DFT results

Ga3AlN4 (P3m1), C substituting for N (site 8 of 8), 12.5% C
functional: r2SCAN meta-GGA
remark: doubtful
net spin moment of the cell: 0.281 μB
largest spin moment on one atom: 0.142 μB

CoPt3 (Pm-3m), Zn substituting for Co, 1 in 8
functional: r2SCAN meta-GGA
remark: doubtful
net spin moment of the cell: 19.74 μB

ordered Cs0.5Rb0.5S (No. 44), V_Cs⁰ defect, 32-atom supercell
functional: r²SCAN+rVV10
remark: doubtful: the moment doesn't fit the electron count, so bands are partly filled on this k-mesh
net spin moment of the cell: 0.840 μB
largest spin moment on one atom: 0.081 μB

ordered AlAs0.5Sb0.5 (No. 156), V_As⁰ defect (site 2 of 2), 32-atom supercell
functional: HSE06 hybrid DFT
remark: doubtful
net spin moment of the cell: 0.500 μB
largest spin moment on one atom: 0.038 μB

gamma′-Ni3Al (Pm-3m), Sb substituting for Al, 1 in 8
functional: r2SCAN meta-GGA
remark: doubtful
net spin moment of the cell: 6.27 μB

ilmenite-type LiNbO3 (No. 148), Co_Li defect, with 12.5% cobalt
functional: optB86b-vdW
net spin moment of the cell: 2.001 μB
largest spin moment on one atom: 1.966 μB

Sr2La2O5 (No. 64), Ba_La defect, 1 out of 8
functional: DFT (PBEsol)
remark: doubtful: the moment doesn't fit the electron count, so bands are partly filled on this k-mesh
net spin moment of the cell: 0.538 μB
largest spin moment on one atom: 0.060 μB

CsP2H3O6 (P-1), S substituting for P (site 2 of 2), 1 in 4
functional: DFT (PBEsol)
net spin moment of the cell: 1 μB
largest spin moment on one atom: 0.097 μB